Computed values

transition-state theory on ωB97M-V//r2SCAN+rVV10 gives bis(ethylcyclopentadienyl)ruthenium adsorbed on a full inhibitor layer of dichlorodimethylsilane (bound by SiMe2Cl2 + H* → SiC2H6Cl* + HCl; 2.8 per nm²) on OH-terminated amorphous SiO2 (4.1 OH nm⁻²) (A = 1.45 nm² per cell) (remark: not checked against measurements; one patch of a glass that a learned potential made; the slab has a lower form; with estimated vibrations) a log10 k_des (k_des in s⁻¹) for desorption of the intact molecule at 150 °C of 10.8 and a log10 k_des (k_des in s⁻¹) for desorption of the intact molecule at 250 °C of 12.3. transition-state theory on optB88-vdW//r2SCAN+rVV10 gives (cyclopentadienyl)tris(dimethylamido)hafnium adsorbed on a full inhibitor layer of isopropanol (bound by iPrOH + OH* → C3H7O* + H2O; 5.0 per nm²), less one molecule per cell, on OH-terminated amorphous HfO2 (6.7 OH nm⁻²) (A = 1.19 nm² per cell) (remark: not checked against measurements; one patch of a glass that a learned potential made; with estimated vibrations) a log10 k_des (k_des in s⁻¹) for desorption of the intact molecule at 150 °C of 9.1, a log10 k_des (k_des in s⁻¹) for desorption of the intact molecule at 250 °C of 11.0 and a log10 k_des (k_des in s⁻¹) for desorption of the intact molecule at 350 °C of 12.3.